Calculated properties

Compound	Symmetry	Case	Method	Remark	Oxygen-17 hyperfine interaction tensor eigenvalue closest to zero [MHz]	¹⁷O principal hyperfine coupling constant (middle by magnitude) [MHz]	Largest-magnitude principal value of the ¹⁷O hyperfine tensor [MHz]	Core-polarization contribution to the ¹⁷O isotropic hyperfine coupling constant [MHz]
cubic Y₂O₃	-	Zr_Y–F_O complex, charge +1, spin 1/2, on the Y site with 6 O at a mean 2.28 Å, about C1 symmetry, nucleus: O with 1 Zr at 2.25 Å and 3 Y at 2.29 to 2.34 Å, 2.25 Å from the atom with the most spin	hybrid DFT (HSE06)	-	-6.72	-7.08	-12.4	0.98
monoclinic HfO₂	-	Ti_Hf–Si_Hf complex, charge -1, spin 1/2, about C1 symmetry, nucleus: O with 1 Ti at 2.12 Å and 3 Hf at 2.13 to 2.21 Å, 2.12 Å from the atom with the most spin	hybrid DFT (HSE06)	-	-1.96	4.56	5.26	0.49
β-Ga2O3	C2/m	Al on Ga's site next to Fe on Ga's site, charge +1, spin 2, on the Ga site with 6 O at a mean 2.00 Å and the Ga site with 6 O at a mean 2.00 Å, about C1 symmetry, nucleus: O with 1 Fe at 1.89 Å and 3 Ga at 1.91 to 2.18 Å, 1.89 Å from the atom with the most spin	hybrid DFT (HSE06)	the ground state is unsure	3.42	-7.03	-7.92	-1.98
rutile SnO2	P42/mnm	Ni on Sn's site, charge +1, spin 1/2, about C2v symmetry, nucleus: O with 1 Ni at 1.91 Å and 2 Sn at 2.09 to 2.11 Å, 2.66 Å from the atom with the most spin, mean of 4 alike	hybrid DFT (HSE06)	-	1.55	2.66	-12.7	3.46
alpha-Al2O3	R-3c	Ge on Al's site next to La on Al's site, charge +2, spin 1/2, about C1 symmetry, nucleus: O with 4 Al at 1.88 to 2.24 Å and 1 O at 2.09 Å, with the most spin	hybrid DFT (HSE06)	-	29.8	30.0	-235	74.6
HfZrO4	Pc	Co on Hf's site, polar orthorhombic phase, Hf and Zr in alternate (001) planes, charge 0, spin 5/2, about C1 symmetry, nucleus: O with 1 Co at 2.05 Å, 2 Zr at 2.13 to 2.25 Å and 1 Hf at 2.26 Å, 2.05 Å from the atom with the most spin	hybrid DFT (HSE06)	a lower, rearranged state exists	-6.19	-7.26	-18.9	3.81
wurtzite ZnO	P63mc	Cu on Zn's site next to N on O's site, charge -1, spin 1/2, about C3v symmetry, nucleus: O with 4 Zn at 1.95 to 2.01 Å, 3.8 Å from the atom with the most spin, mean of 6 alike	hybrid DFT (HSE06)	-	0.71	1.11	1.18	-0.07
m-ZrO₂	-	Nb_Zr–F_O complex, charge +1, spin 1/2, on the O site with 3 Zr at a mean 2.09 Å, about C1 symmetry, nucleus: O with 1 Nb at 2.08 Å and 3 Zr at 2.19 to 2.29 Å, 2.08 Å from the atom with the most spin	hybrid DFT (HSE06)	-	5.92	-5.95	6.68	1.63
α-quartz SiO₂	-	S_O–Mg_Si complex, charge +1, spin 1/2, about C1 symmetry, nucleus: O with 2 Si at 1.62 Å, 2.95 Å from the atom with the most spin	hybrid DFT (HSE06)	this charge is never the stable one	-6.42	-6.49	-14.5	1.85
hexagonal La₂O₃	P3̄m1	Cr_La center, charge 0, spin 3/2, about Cs symmetry, nucleus: O with 1 Cr at 1.86 Å and 3 La at 2.37 to 2.39 Å, 1.86 Å from the atom with the most spin	hybrid DFT (HSE06)	-	-2.10	-2.79	8.31	1.00
rutile TiO₂	-	Hᵢ–Al_Ti complex, charge +1, spin 1/2, about C1 symmetry, nucleus: O with 3 Ti at 1.95 to 2.00 Å, 2.77 Å from the atom with the most spin	hybrid DFT (HSE06)	-	-1.27	-1.52	-13.8	3.32